Compound & Case & Theory & Remark & C_Q(¹⁷O) [MHz] \\
\hline
low-density non-crystalline InGaZnO$_{4}$ (mass density 5.24 g/cm³) & O atom (bonded to 2 Ga and 1 Zn; 3.31 Å from the defect) at an O vacancy (charge 0; the missing O was bonded to 2 In and 1 Zn; nearest metals In at 1.6 Å, In at 1.7 Å, Zn at 2.2 Å, Ga at 3.2 Å and Zn at 3.3 Å) & HSE06 on r2SCAN geometries & such values missed their lab check; a learned potential made the glass & 5.06 \\